DFT results

wurtzite gallium mononitride, iron on the gallium site, charge 0, spin 5/2, about C3v symmetry; PBEsol on HSE06 geometries; spin population summed over all Fe atoms 3.83 electrons; spin population summed over all Ga atoms 0.18 electrons; spin population summed over all N atoms 0.99 electrons
CoCp2 adsorbed on bare monoclinic ZrO2(-111), coverage 0.75 per nm², intact; r²SCAN+rVV10; d<sub>min</sub>(C_ads-Zr_surf) 2.98 Å; largest change in d(Co–C) from the free to the adsorbed molecule -0.046 Å; maximum adsorption-induced C–C bond length change 0.020 Å
gaseous CI2, name: diiodomethylene; ωB97M-V//ωB97X-D3(BJ); weight of C-centered 2p orbitals in the relaxed anion's excess-electron orbital 74 %; weight of I-centered 5p orbitals in the relaxed anion's excess-electron orbital 23 %; r<sub>rms</sub> of the extra electron's orbital in the relaxed anion 1.7 Å
the reaction AlH3F* → AlH2F* + H* on Al/Ir-terminated IrAl(110); r²SCAN+rVV10//rev-vdW-DF2 (remark: this method puts whole depositions too far uphill; a bond is so stretched that an adsorbate may be little more than its pieces); energy change of the surface reaction, each species adsorbed on its own -0.54 eV